DFT results

DFT-PBEsol run on B₂PAs [R3m], ε_biax = -1.2% in the (101̄0) plane finished: hole mass (harmonic mean over directions) = 0.254 m_e, energy relative to the unstrained cell = 4.643 meV/atom, mean in-plane stress, positive in tension = -4.932 GPa